DFT results

We ran HSE06-D3(BJ)//r2SCAN+rVV10 on the reaction Ru(C6H6)(chd·H)* + H2 → RuH(C6H6)(chd·H)* + H* (with that H on an atom that held the fragment) on amorphous HfO2 with 6.7 OH per nm², carrying the product of O-H* + Ru(C6H6)(chd) → O-Ru(C6H6)(chd·H)* (1.19 nm² cell) (remark: not checked against measurements; one patch of a glass that a learned potential made) and found that its E(adsorbed products) − E(separated reactants) is 0.32 eV.

When the reaction Hf(NMe2)4 → Hf(NMe2)3* + NMe2* (Hf(NMe2)4 = tetrakis(dimethylamido)hafnium) at a full inhibitor layer of aniline (bound by aniline → C6H6N* + ½ H2; 3.9 per nm²) on Cu (100), bare (1.01 nm² cell) is calculated with r2SCAN+rVV10 (remark: not checked against measurements; the inhibitors move aside, over an unknown barrier), the E(adsorbed products) − E(separated reactants) is 0.98 eV.

We ran optB88-vdW//r2SCAN+rVV10 on the reaction Ru(tmm)(CO)3 → Ru(tmm)(CO)2* + CO* (Ru(tmm)(CO)3 = tricarbonyl(trimethylenemethane)ruthenium) at a full inhibitor layer of (tert-butyl)(dimethylamino)dimethylsilane (bound by SiMe2(tBu)(NMe2) → SiC8H20N* + ½ H2; 1.9 per nm²), less one molecule per cell, on Ru (0001), bare (1.57 nm² cell) (remark: not checked against measurements) and found that its E(adsorbed products) − E(separated reactants) is -3.45 eV.

We ran r2SCAN+rVV10 on the reaction Mo(cht)(CO)3 → C10H7MoO3* + H* (by C-H scission; Mo(cht)(CO)3 = tricarbonyl(cycloheptatriene)molybdenum) at a full inhibitor layer of butanal (bound by butanal → C4H7O* + ½ H2; 4.0 per nm²), less one molecule per cell, on W (110), bare (1.48 nm² cell) (remark: not checked against measurements; no path to this product was searched; the inhibitors move aside, over an unknown barrier) and found that its E(adsorbed products) − E(separated reactants) is -1.60 eV.

We ran rev-vdW-DF2//r2SCAN+rVV10 on the reaction N-H* + Ru(EtCp)2 → N-Ru(EtCp)* + EtCpH (Ru(EtCp)2 = bis(ethylcyclopentadienyl)ruthenium) on θ-TaN(0001), with a full layer of NH in the places of the next N (0.89 nm² cell) (remark: not checked against measurements; its electronic state is in doubt) and found that its E(adsorbed products) − E(separated reactants) is 0.89 eV, its overall reaction energy, separated reactants to separated products is 1.53 eV, its reaction energy between isolated reactants and isolated products, surface annealed is 1.13 eV and its desorption energy E_des of the gas-phase product is 0.64 eV.

When the reaction O-H* + Mn(iPr-amd)2 → O-Mn(iPr-amd)* + HiPr-amd (Mn(iPr-amd)2 = bis(N,N'-diisopropylacetamidinato)manganese) on a-SiO2 with a surface OH coverage of 4.1 per nm² (1.45 nm² cell) is calculated with r2SCAN+rVV10 (remark: not checked against measurements; one patch of a glass that a learned potential made; the slab has a lower form), the E(adsorbed products) − E(separated reactants) is -2.23 eV, the overall reaction energy, separated reactants to separated products is -0.43 eV, the reaction energy between isolated reactants and isolated products, surface annealed is -0.64 eV and the desorption energy E_des of the gas-phase product is 1.80 eV.

We ran rev-vdW-DF2//r2SCAN+rVV10 on the reaction O-H* + RuO4 → O-RuO3(OH)* on a-Al2O3 with a surface OH coverage of 7.2 per nm² (1.11 nm² cell) (remark: not checked against measurements; one patch of a glass that a learned potential made; the slab has a lower form) and found that its E(adsorbed products) − E(separated reactants) is -0.16 eV.

We ran RPBE//r2SCAN+rVV10 on the reaction C4H11O3Si* + H2 → Si(nBu)(OH)3 + H* at a full inhibitor layer of butyltrihydroxysilane (bound by Si(nBu)(OH)3 → SiC4H11O3* + ½ H2; 5.6 per nm²) on bare TiN(100) (1.78 nm² cell) (remark: r2SCAN+rVV10 missed its lab check on layers' densities and losses) and found that its E(adsorbed products) − E(separated reactants) is 2.67 eV, its overall reaction energy, separated reactants to separated products is -0.72 eV and its desorption energy E_des of the gas-phase product is -3.39 eV.

We ran optB88-vdW//r2SCAN+rVV10 on the reaction N-H* + MoCp2H2 → N-MoH(C5H5)2* + H2 (MoCp2H2 = bis(cyclopentadienyl)dihydridomolybdenum) at a full inhibitor layer of acetic acid (bound by AcOH + NH2* → C2H3O2* + NH3; 4.3 per nm²) on amorphous Si3N4 with 4.3 NH2 and 4.3 NH per nm² (1.16 nm² cell) (remark: not checked against measurements; its edge-sharing tetrahedra may be unusually reactive; one patch of a glass that a learned potential made; the slab has a lower form) and found that its E(adsorbed products) − E(separated reactants) is 0.78 eV.

We ran optB88-vdW//r2SCAN+rVV10 on the reaction O-H* + Hf(NMe2)4 → O-Hf(NMe2)3* + HNMe2 (Hf(NMe2)4 = tetrakis(dimethylamido)hafnium) at a full inhibitor layer of bis(dimethylamino)dimethylsilane (bound by SiMe2(NMe2)2 + H* → SiC4H12N* + C2H7N; 1.9 per nm²) on disordered RuO2 layer on Ru(0001), with 3.8 OH per nm² (a model of ruthenium's native oxide) (1.57 nm² cell) (remark: not checked against measurements; its electronic state is in doubt; one patch of a glass that a learned potential made) and found that its E(adsorbed products) − E(separated reactants) is -1.17 eV and its overall reaction energy, separated reactants to separated products is -1.62 eV.

When the reaction Ru(tmm)(CO)3 → Ru(tmm)(CO)2* + CO (Ru(tmm)(CO)3 = tricarbonyl(trimethylenemethane)ruthenium) at a full inhibitor layer of aniline (bound by aniline + OH* → C6H6N* + H2O; 2.7 per nm²), less one molecule per cell, on amorphous MoO3 with 4.1 OH per nm² (a model of molybdenum's native oxide) (1.46 nm² cell) is calculated with r2SCAN+rVV10 (remark: not checked against measurements; a structure isn't fully relaxed; one patch of a glass that a learned potential made), the E(adsorbed products) − E(separated reactants) is 0.40 eV and the overall reaction energy, separated reactants to separated products is 0.64 eV.

We ran optB88-vdW//r2SCAN+rVV10 on the reaction Ru(PhEt)(Et-chd) → Ru(PhEt)* + Et-chd (Ru(PhEt)(Et-chd) = (1-ethyl-1,4-cyclohexadiene)(ethylbenzene)ruthenium) on wz-CoO(0001) with 5.7 bridging OH nm⁻², as a model of the native oxide on cobalt (1.40 nm² cell) (remark: not checked against measurements; this method nearly closes the oxide's gap) and found that its E(adsorbed products) − E(separated reactants) is -1.25 eV, its overall reaction energy, separated reactants to separated products is -0.38 eV, its reaction energy between isolated reactants and isolated products, surface annealed is -0.30 eV and its desorption energy E_des of the gas-phase product is 0.87 eV.

We ran optB88-vdW//r2SCAN+rVV10 on the reaction Si-H* + Ru(tmm)(CO)3 → Si-Ru(CO)3(tmm·H)* (Ru(tmm)(CO)3 = tricarbonyl(trimethylenemethane)ruthenium) at a full inhibitor layer of (dimethylamino)trimethylsilane (bound by SiMe3(NMe2) + H* → SiC3H9* + C2H7N; 3.4 per nm²), less one molecule per cell, on Si(100)-(2×1), with one OH and one H on each dimer, and every OH on the same side of the row (1.18 nm² cell) (remark: not checked against measurements) and found that its E(adsorbed products) − E(separated reactants) is 0.77 eV.

When the reaction Hf(NMe2)4 → C8H23HfN4* + H* (by C-H scission; Hf(NMe2)4 = tetrakis(dimethylamido)hafnium) on pristine NiSi(010) in the Pnma setting, where b is the smallest lattice parameter (1.13 nm² cell) is calculated with optB88-vdW//r2SCAN+rVV10 (remark: not checked against measurements; the slab has a lower form), the E(adsorbed products) − E(separated reactants) is -1.99 eV.